Simulation summary

* Mn3AsS2 (Immm): r2SCAN magnetic moment per atom 0.00 μ_B/atom
* orthorhombic LaCuMgSeS2 (Cmcm): r2SCAN+rVV10 magnetic moment per atom 0.00 μ_B/atom
* orthorhombic PON (Pca2_1): r2SCAN+D4 magnetic moment per atom 0.00 μ_B/atom
* KLaSi (P63/mmc): r2SCAN magnetic moment per atom 0.00 μ_B/atom
* monoclinic Hf(CN2)2 (C2/c): r2SCAN magnetic moment per atom 0.00 μ_B/atom
* orthorhombic LiTlO2 (Pmc2_1): r2SCANh magnetic moment per atom 0.00 μ_B/atom
* orthorhombic NaCaReC2 (Pnma): r2SCAN magnetic moment per atom 0.00 μ_B/atom
* monoclinic Tl2CuPdCl6 (P2_1/m): r2SCAN+rVV10 magnetic moment per atom 0.00 μ_B/atom
* TiVB (P-62m): r2SCAN magnetic moment per atom 0.00 μ_B/atom
* monoclinic BaGeH3 (C2): HSE06 magnetic moment per atom 0.00 μ_B/atom
* trigonal Ba2NiTeO6 (P-3m1): r2SCAN+U magnetic moment per atom 0.20 μ_B/atom
* ScRh3B2 (P6/mmm): PBE magnetic moment per atom 0.00 μ_B/atom
* rhombohedral NaBrF6 (R-3): r2SCAN magnetic moment per atom 0.00 μ_B/atom
* tetragonal CaMn2Sb2 (P4_2mc): r2SCANh magnetic moment per atom 0.00 μ_B/atom
* orthorhombic NdMg3Pt3In2 (Amm2): r2SCAN (remark: 4f moments left out) magnetic moment per atom 0.00 μ_B/atom
* LiMnN (F-43m): r2SCAN magnetic moment per atom 0.00 μ_B/atom
* monoclinic Ba4PbBiO8 (C2/m): r2SCAN magnetic moment per atom 0.00 μ_B/atom
* orthorhombic SrBiO3 (Pnma): r2SCAN magnetic moment per atom 0.00 μ_B/atom
* monoclinic Si (P2/m): r2SCAN magnetic moment per atom 0.00 μ_B/atom
* orthorhombic YOBr (Pmmn): rev-vdW-DF2 magnetic moment per atom 0.00 μ_B/atom
* rhombohedral Ni3MnFe2O8 (R-3m): r2SCAN magnetic moment per atom 0.07 μ_B/atom
* TiFe3Co8Al4 (Pm-3m): r2SCAN magnetic moment per atom 1.00 μ_B/atom
* tetragonal Mn2Fe2Co (P4/nmm): r2SCAN magnetic moment per atom 0.00 μ_B/atom
* MoPt3 (Pmmm): r2SCAN magnetic moment per atom 0.00 μ_B/atom
* rhombohedral NbV2Co3 (R3m): LDA magnetic moment per atom 0.00 μ_B/atom
* trigonal LiUOsO6 (P312): r2SCAN magnetic moment per atom 0.00 μ_B/atom
* CdO (F-43m): r2SCAN+rVV10 magnetic moment per atom 0.00 μ_B/atom
* cubic GdPdAuIn (F-43m): r2SCAN magnetic moment per atom 1.82 μ_B/atom
* tetragonal KCo2As2 (I4/mmm): r2SCAN+rVV10 magnetic moment per atom 0.00 μ_B/atom
* monoclinic BaCa3Cu2 (Pm): r2SCAN magnetic moment per atom 0.00 μ_B/atom
* monoclinic Cu2Mn3O8 (C2/m): r2SCAN magnetic moment per atom 0.54 μ_B/atom
* orthorhombic K2S3 (Cmc2_1): PBE magnetic moment per atom 0.00 μ_B/atom